First-principles data

At the r2SCAN meta-GGA level, interstitial H in a-InGaZnO4 at a reduced density of 4.75 g/cm³ (charge -1, H coordinated by Ga at 1.60 Å and Zn at 2.05 Å, nearest-neighbour O of H at 2.78 Å) (remark: a learned potential made the glass; this method's wavenumbers just missed their lab check) shows an ω_max of H (harmonic) of 1709 cm^-1 and a q_Bader(H) of -0.43 e.